ordered Cd0.4Zn0.6S0.2Se0.8(100) (space group C2), film thickness 9.1 Å by r2SCAN meta-GGA → E_vac − E_VBM 5.68 eV
Ca2SF2, slab cut parallel to the (11-20) plane, ≈10-Å-thick layer with the outermost Ca substituted by Pb, indices in the ordered crystal's lattice basis by HSEsol → E_vac − E_VBM 5.53 eV
KLiZnTe2(100) (space group I-4m2), film thickness 17.3 Å by DFT (PBEsol) → E_vac − E_VBM 4.39 eV
Na2AgCl3(110) (space group I4/mmm), film thickness 11.1 Å by HSE06 hybrid DFT → E_vac − E_VBM 6.40 eV
ordered Cd0.5Hg0.5Te(110) (space group I-42d), film thickness 6.9 Å by r2SCAN+D3(BJ)-ATM → E_vac − E_VBM 5.25 eV
Sr4PbSe5(100) (space group I4/m), film thickness 14.7 Å by DFT (PBEsol) → E_vac − E_VBM 4.32 eV
Pb2CdS2Se(010) (space group P1), film thickness 8.4 Å by GAM → E_vac − E_VBM 4.87 eV
MgLu2TiO6(11-20) (space group R-3), film thickness 5.4 Å by r2SCAN+rVV10 → E_vac − E_VBM 6.47 eV
CsZnBr3 (space group C2/m), (001) surface, 5.8 Å film by r2SCAN meta-GGA → E_vac − E_VBM 6.65 eV
ordered InGaS1.5Se1.5(100) (space group C2), film thickness 14.3 Å by mBEEF → E_vac − E_VBM 6.23 eV
FeBi2HfO6(010) (space group P21/c), film thickness 6.0 Å by DFT (PBEsol) → E_vac − E_VBM 4.45 eV
InGa2Te3, nanosheet by DFT-LDA → E_vac − E_VBM 5.24 eV
SrAuBi(110) (space group F-43m), film thickness 5.0 Å by r2SCAN meta-GGA → E_vac − E_VBM 3.01 eV
BaLa2SnO6 (space group P21/c), (001) surface, 17.4 Å film by HSE06 hybrid DFT → E_vac − E_VBM 4.65 eV
Cd3SSe2(010) (space group Cc), film thickness 19.1 Å by OFR2 → E_vac − E_VBM 5.69 eV
ordered Zr0.5Ti0.5I2, neutral zirconium-site vacancy (VZr) in a sheet, supercell of 36 atoms by HISS → E_vac − E_VBM 5.08 eV